Simulation summary

Calculations on K4TlF5 (I4) with PBEsol yield a shear modulus (Hill average) of 16.87 GPa, a Young's modulus (Hill average) of 43.46 GPa, an elastic constant C11 of 63.73 GPa, an elastic constant C12 of 21.95 GPa and an elastic constant C13 of 17.12 GPa. Calculations on Cu1 Ti1 W1 (#129) (+1.2% biaxial strain in the (110) plane) with LDA yield a density of states within about 0.2 eV of the Fermi level of 0.545 states/eV per atom.